Within PBEsol, a Ba_Sr center in tetragonal NbO6Sr2Ti [I4/m, no. 87] (sublattice concentration 1/6) is found to have a near-Fermi-level density of states (DOS, window half-width ≈ 0.4 eV) of 0.209 states/eV per atom.

Within r2SCAN, a P_C center (site 1 of 2) in tetragonal C4GeSi5 [I-4m2, no. 119] (12.5% P-doped) is found to have a near-Fermi-level density of states (DOS, window half-width ≈ 0.4 eV) of 0.140 states/eV per atom.

An atomically thin sheet of rhombohedral cadmium diiodide [R-3m, no. 166] (3 ML) was studied in PBE+D3, where its E_vac − E_VBM equals 6.2 eV.

CuAl2-type NiTa2 [I4/mcm, no. 140] was studied in PBE, where its near-Fermi-level density of states (DOS, window half-width ≈ 0.2 eV) equals 0.951 states/eV per atom.

Within revPBE, the (110) surface of rock-salt TaC [Fm-3m] (15.7 Å film) (remark: doubtful: it includes the strain energy of another functional's geometry) is found to have a surface energy of 3.0 J m-2. Experiment gives TaC (phase not stated) a mean surface energy of 1.29 J/m² (1373 K).

Within LDA, Cu2O [Pn-3m] is found to have a calculated smallest direct gap of 0.472 eV. Experimentally, Cu2O (Pn-3m) has a band gap of 2.2 eV (0 K).

Within SevenNet-l3i5+D3(BJ) (machine-learned potential), an atomically thin sheet of monoclinic HfS5SeZr [Pm, no. 6] (1-layer) is found to have an E_f of -1.3 eV/atom.

Within r2SCAN, an atomically thin sheet of Bi4S6Sb2Te3 is found to have a hole effective mass (harmonic mean over directions) of 0.950 mₑ.

triclinic MoSi8VW2 [P-1, no. 2] was studied in PBEsol, where its crystal density equals 7.779 g/cm^3, its average distance from each atom to its closest neighbor equals 2.561 Å, its cell parameter a equals 4.505 Å, its b equals 6.362 Å, its lattice parameter c equals 6.364 Å and its mean separation ⟨d⟩ between molybdenum and its 10 closest neighbors equals 2.599 Å.

Within PBE+D3(BJ), an atomically thin sheet of monoclinic diarsenic triselenide [C2/m, no. 12] (2 ML) is found to have an E_vac − E_CBM of 4.4 eV.

Within SevenNet-0 (machine-learned potential), a N_O center (site 3 of 4) in orthorhombic zinc metasilicate [Imm2, no. 44] (sublattice concentration 1/30) is found to have a substitutional energy of 4.4 eV.

Within PBEsol, the (110) surface of B2 FeRh [Pm-3m] (10.5 Å film) is found to have an average distance from each atom to its closest neighbor of 2.532 Å, a film thickness measured between the outermost atomic centers of 8.486 Å and a shortest interatomic distance of 2.477 Å.

Within PET-OMAD-S (machine-learned potential), the rhombohedral As3Mg2Sn2 (11-20) surface [R3m, no. 160] (film thickness 8.1 Å) is found to have a surface energy of 0.6 J m-2.

Within SevenNet-l3i5 (machine-learned potential), a N_O center in rhombohedral MgO2Zn [R-3m, no. 166] (+2.4% equibiaxial strain in (0001) ∥ cubic {111}, replacing 1 in every 14) is found to have a substitutional energy of 4.4 eV.

A neutral N vacancy (next to 1 Ge and 2 Si) in Ge3Si3N8 [R3] (28-atom cell) was studied in PBE+D3(BJ), where its cell spin magnetic moment equals 1 Bohr magnetons and its largest local spin magnetic moment μ_spin equals 0.375 Bohr magnetons.

the trigonal AuCuSn2 (11-20) surface [P312, no. 149] (film thickness 7.3 Å) was studied in PBEsol, where its surface energy equals 0.8 J m-2.

A sheet of W2MoS3Se3 [Cm] (1 layer) was studied in HSE06@PBE (remark: doubtful), where its E_vac − E_CBM equals 3.2 eV.

Within PBEsol, the oP10-iron tetraboride (0 1 0) surface (film thickness 5.3 Å) (remark: doubtful) is found to have an average distance from each atom to its closest neighbor of 1.729 Å, a film thickness measured between the outermost atomic centers of 4.637 Å and a shortest interatomic distance of 1.621 Å.

A neutral B_i center in hexagonal LaPt5 [P6/mmm, no. 191] (La-rich limit, 36-atom supercell) was studied in PET-OMAD-S (machine-learned potential), where its E_f equals 0.3 eV.

The (100) surface of CuInF4 [C2/m] (10.3 Å film) was studied in PBEsol, where its average distance from each atom to its closest neighbor equals 2.026 Å, its film thickness measured between the outermost atomic centers equals 9.226 Å and its shortest interatomic distance equals 1.855 Å.

Within LDA, N substituting for O (4-fold site) in monoclinic HfO2 [P21/c] (6.25% N) is found to have a cell spin magnetic moment of 1 Bohr magnetons and a largest local spin magnetic moment μ_spin of 0.561 Bohr magnetons.

A Pb_Sb center (7-fold site) in Ir3Ge7-type trimolybdenum heptaantimonide (sublattice concentration 1/28) was studied in SevenNet-0 (machine-learned potential), where its substitutional energy equals 0.7 eV.

A neutral Zr_i center in tetragonal Hf3O8Zr [P-4m2, no. 115] (48-site supercell) was studied in HSE06, where its calculated largest eigenvalue gap in the neighborhood of the Fermi level equals 3.171 eV and its calculated energy of the lowest unoccupied state relative to the highest occupied state equals 1.493 eV.

Within WC, an atomically thin sheet of S4SnV is found to have a net magnetization of 0.1 μB per atom.

Within B3LYP, an Au_Mg center (site 3 of 5) in orthorhombic Mg5O6Zn [Amm2, no. 38] (sublattice concentration 1/20) (remark: doubtful) is found to have a calculated largest eigenvalue gap in the neighborhood of the Fermi level of 2.199 eV.

The (010) surface of Ge2Sb2Te5 [Cm] (12.0 Å film) was studied in PBE, where its E_vac − E_VBM equals 4.5 eV.

A neutral V_Si center in cubic dimagnesium silicide (24-site supercell) was studied in HSE06, where its calculated energy of the lowest unoccupied state relative to the highest occupied state equals 0.000 eV.

Within PET-OMat-S (machine-learned potential), tetragonal GaH2LiNa [I4mm, no. 107] (remark: without LO-TO splitting) is found to have a highest optical phonon frequency at Γ of 1138 1/cm.

Within r²SCAN+D3(BJ)-ATM, the hexagonal BaNaP (10-10) surface [P-62m, no. 189] (film thickness 20.4 Å) is found to have an E_vac − E_CBM of 1.5 eV.

Within PBE+D3(BJ), the zinc blende GeSn (1 1 0) surface (10.8 Å thick hydrogen-passivated film) is found to have a calculated smallest direct gap of 0.566 eV.

the rhombohedral Ca2P (10-11) surface [R-3m, no. 166] (film thickness 7.1 Å) was studied in r2SCAN (remark: doubtful: it includes the strain energy of another functional's geometry), where its surface energy equals 0.6 J m-2.

Within PBEsol, a S_N center in B1 hafnium(III) nitride (sublattice concentration 1/16) is found to have a near-Fermi-level density of states (DOS, window half-width ≈ 0.4 eV) of 0.298 states/eV per atom.